DFT results

* amorphous SiO2 with 4.1 OH per nm², reaction O-[C3H9Si]* + Hf(MeCp)2Me(OMe) → O-Hf(MeCp)2(OMe)* + [C3H9Si]Me (Hf(MeCp)2Me(OMe) = methoxo(methyl)bis(methylcyclopentadienyl)hafnium) at a full inhibitor layer of (dimethylamino)trimethylsilane (bound by SiMe3(NMe2) + H* → SiC3H9* + C2H7N; 2.8 per nm²), less one molecule per cell,, 1.45 nm² cell: HSE06-D3(BJ)//r2SCAN+rVV10 (remark: not checked against measurements; an unconfirmed saddle; one patch of a glass that a learned potential made; the slab has a lower form) ETS relative to the separated reactants 1.32 eV, activation barrier from the adsorbed state 2.36 eV